DFT results

## Ge5C3 [P-43m], +2% uniaxial strain along [001]
PBE results
ρ<sub>calc</sub>: 5.520 g/cc
mean distance to the closest neighbouring atom: 2.113 Å
d<sub>min</sub>(Ge–first shell): 2.086 Å
distance from Ge to its farthest first-shell neighbor: 2.299 Å
average transverse strain: -0.488 %

## AlHg [P-6m2]
PBEsol results
ρ<sub>calc</sub>: 9.419 g/cc
mean distance to the closest neighbouring atom: 2.913 Å
lattice parameter a: 3.211 Å
mean Hg-site bond distance (CN = 12): 3.062 Å